DFT results

compound; space group; system; theory; remark; elastic Debye temperature θD [K]; experiment
Ag3Ga2Ni3; Pmmm; with the lattice vectors of Ni3Cu3Ga2; DFT (PBEsol); -; 438.5; -
Cd3Hg2Se4Te; Imm2; -; r2SCAN meta-GGA; -; 160.1; -
AsFeO4; C2; -; PET-OMat-S (machine-learned potential); -; 270.7; -
AlCd2CuTe4; I-42m; -; DFT (PBEsol); -; 193.4; -
Al3As2BP2; Pm; -; GFN1-xTB (tight binding); -; 415.8; -
CaF2; Pnma; -; r2SCAN meta-GGA; -; 464.5; CaF2 (fluorite, Fm-3m): Debye temperature 474 K (calorimetric)
Al2S3Se3Zr2; Pm; with the lattice vectors of Sc2Zr2Se3S3; DFT (PBEsol); -; 294.9; -
Si5Sn; R32; -; DFT (PBEsol); -; 465.2; -
TaMoC2; P-6m2; -; DFT (PBEsol); -; 608.1; -
Al4MnPd5; P4/mmm; -; DFT (PBEsol); not the ground state; 336.8; -
Al3In2N4Sb; Imm2; -; r2SCAN meta-GGA; -; 454.2; -
FeIr2Zn; Fm-3m; -; DFT (PBEsol); -; 358.9; -
MoPdSe4; P21/c; -; r2SCAN meta-GGA; -; 334.2; -
N2TaW; Imm2; -; DFT (PBEsol); -; 570.8; -
GeO4Si; Cmmm; -; DFT (PBEsol); -; 903.2; -
AlNbZn2; P4/mmm; -; r2SCAN meta-GGA; -; 486.4; -